{"compound": "amorphous InGaZnO4 with a low mass density of 4.75 g cm⁻³", "system": "O atom (bonded to 2 In and 1 Zn at 1.89 to 2.09 Å), defect-free, quenched sample 3", "method": "HSE06 on r2SCAN geometries", "remark": "such values missed their lab check; a learned potential made the glass", "¹⁷O quadrupolar coupling constant C_Q [MHz]": 5.54}
{"compound": "In-Ga-Zn oxide (amorphous, 5:1:6 metal atomic ratio)", "system": "O atom (bonded to 4 Zn; 3.29 Å from the defect) at an O vacancy holding one H (charge +1; as H on metal; the missing O was bonded to 1 In, 1 Ga and 1 Zn; nearest metals Ga at 1.8 Å, Zn at 2.0 Å, In at 2.5 Å, Zn at 3.3 Å and In at 3.8 Å)", "method": "LAK on r2SCAN geometries", "remark": "such values missed their lab check; a learned potential made the glass", "¹⁷O quadrupolar coupling constant C_Q [MHz]": 2.26}
{"compound": "amorphous In-Ga-Zn oxide (In:Ga:Zn = 1:3:6)", "system": "O atom (bonded to 2 Ga and 1 Zn; to 3 Ga and 1 Zn without the defect; 2.23 Å from the defect) at an O vacancy holding one H (charge +1; as H on metal; the missing O was bonded to 2 Ga and 1 Zn; nearest metals Ga at 1.8 Å, Zn at 2.3 Å, Ga at 2.3 Å, Zn at 3.1 Å and Ga at 3.1 Å)", "method": "HSE06 on r2SCAN geometries", "remark": "such values missed their lab check; a learned potential made the glass", "¹⁷O quadrupolar coupling constant C_Q [MHz]": 4.46}
{"compound": "In-Ga-Zn oxide (amorphous, 1:3:2 metal atomic ratio)", "system": "O atom (bonded to 1 In, 1 Ga and 1 Zn; 3.25 Å from the defect) at interstitial H (charge -1; as H on metal; nearest metals Ga at 1.6 Å, Zn at 2.0 Å, Ga at 2.6 Å, Ga at 2.9 Å and Ga at 3.0 Å)", "method": "LAK on r2SCAN geometries", "remark": "such values missed their lab check; a learned potential made the glass; usually not the lowest form at this charge", "¹⁷O quadrupolar coupling constant C_Q [MHz]": 4.86}
{"compound": "amorphous In-Zn-O with In:Zn = 1:3", "system": "O atom (bonded to 1 In and 3 Zn at 1.93 to 2.17 Å), defect-free, quenched sample 2", "method": "LAK on r2SCAN geometries", "remark": "such values missed their lab check; a learned potential made the glass; the sign means little, as η is near 1", "¹⁷O quadrupolar coupling constant C_Q [MHz]": -3.01}
{"compound": "In-Ga-Zn oxide (amorphous, 1:1:4 metal atomic ratio)", "system": "O atom (bonded to 1 In and 2 Ga; 3.02 Å from the defect) at an O vacancy holding one H (charge +1; as H on metal; the missing O was bonded to 1 Ga and 2 Zn; nearest metals Zn at 1.9 Å, Ga at 1.9 Å, Zn at 2.3 Å, Zn at 3.5 Å and In at 3.6 Å)", "method": "DFT-r2SCAN", "remark": "such values missed their lab check; a learned potential made the glass", "¹⁷O quadrupolar coupling constant C_Q [MHz]": 5.15, "quadrupolar asymmetry": 0.48}
{"compound": "amorphous In-Zn-O with In:Zn = 1:2", "system": "O atom (bonded to 2 In and 1 Zn; to 3 In and 1 Zn without the defect; 3.21 Å from the defect) at an O vacancy (charge +2; the missing O was bonded to 3 In and 1 Zn; nearest metals In at 2.3 Å, Zn at 2.5 Å, In at 2.7 Å, In at 3.2 Å and In at 3.3 Å)", "method": "DFT-r2SCAN", "remark": "such values missed their lab check; a learned potential made the glass", "¹⁷O quadrupolar coupling constant C_Q [MHz]": 4.36, "quadrupolar asymmetry": 0.06}
{"compound": "amorphous In-Ga-O with In:Ga = 2:1", "system": "O atom (bonded to 3 In; to 3 In and 1 Ga without the defect; 2.90 Å from the defect) at interstitial H (charge +1; as a hydroxyl; nearest metals In at 2.6 Å, In at 2.6 Å, In at 2.9 Å, In at 3.2 Å and Ga at 3.4 Å)", "method": "LAK on r2SCAN geometries", "remark": "such values missed their lab check; a learned potential made the glass", "¹⁷O quadrupolar coupling constant C_Q [MHz]": 2.15}